r2SCAN ΔSCF on HSE06 geometries gives a Si atom (bonded to 3 O at 1.64 to 1.66 Å and 1 Si at 2.48 Å; 1.3 Å from the defect's centre; 4.2 Å into the amorphous Si4O5N2 from the interface) at an O vacancy (charge 0; 4.2 Å into the amorphous Si4O5N2 from the interface) in a stack of Si₄O₅N₂/Si(001) (remark: atoms' shifts narrowly missed their lab check; one small model of the interface; the frozen core made Si's shifts 12% too large in test molecules; includes this model's interface dipole) a Si 2p core-level binding-energy shift ΔEB from the average peak position inside the pristine silicon of 3.48 eV.